DFT results

Calculations on Ag3PSe4 in Pmn21 (-0.8% biaxial strain in the (100) plane) with DFT-r2SCAN yield a hole conductivity effective mass (directional harmonic mean) of 0.959 m_0, an energy relative to the unstrained structure of 0.746 meV/atom and an average in-plane stress (tensile positive) of -0.585 GPa.
With DFT-r2SCAN, we obtain for Sc2VAsO8 in I-4 (remark: doubtful) a hole conductivity effective mass (directional harmonic mean) of 2.530 m_0.
Calculations on AgBC4N4 in P-43m ([001] axis strained uniaxially by -1.6%) with DFT-PBEsol (remark: doubtful) yield a hole conductivity effective mass (directional harmonic mean) of 3.884 m_0.
With r2SCAN+D3(BJ), we obtain for C2H6N10O2 in P-1 (remark: doubtful) a hole conductivity effective mass (directional harmonic mean) of 4.908 m_0.
With rev-vdW-DF2, we obtain for N2O in Pnma (remark: doubtful) a hole conductivity effective mass (directional harmonic mean) of 7.459 m_0.
With DFT-r2SCAN, we obtain for Ba6TiO8 in Fm-3m (remark: doubtful) a hole conductivity effective mass (directional harmonic mean) of 1.071 m_0.
Calculations on Pb2MgSnS4 in R-3m with DFT-r2SCAN yield a hole conductivity effective mass (directional harmonic mean) of 0.210 m_0.
Calculations on CaK2Se2 in P-3m1 (ε_biax = +1.6% in the (10-10) plane, all other strains zero) with DFT-r2SCAN (remark: doubtful) yield a hole conductivity effective mass (directional harmonic mean) of 2.482 m_0.
Calculations on Si2H2Cl4 in P21/c (+0.5% uniaxial strain along [001]) with rVV10 (remark: doubtful) yield a hole conductivity effective mass (directional harmonic mean) of 2.597 m_0.
Calculations on Ba2CrNbO6 in Fm-3m ([111] axis strained uniaxially by +1.6%) with r2SCAN+rVV10 (remark: not the ground state; doubtful) yield a hole conductivity effective mass (directional harmonic mean) of 2.900 m_0.
With r2SCAN+rVV10, we obtain for GeH2F2 in C2/m (remark: doubtful) a hole conductivity effective mass (directional harmonic mean) of 2.286 m_0.
With HLE16, we obtain for La2Zr2O7 in Fd-3m (ε_biax = +2% in the (001) plane, all other strains zero) (remark: doubtful) a hole conductivity effective mass (directional harmonic mean) of 0.981 m_0.